DFT results

1. ordered PtSi0.75Ge0.25 (space group Pm, no. 6), uniaxially strained by -2% along [001]: HISS+SOC theoretical band gap 0.00 eV
2. CaF6KSc (space group P-6, no. 174): HSE theoretical band gap 8.51 eV
3. Ir2MnGa (space group P4/mmm), on the lattice of Ir2ZnGa: GGA-PBEsol theoretical band gap 0.00 eV
4. ScBi3Se4Te2 (space group Cm): DD-PBE0 theoretical band gap 1.00 eV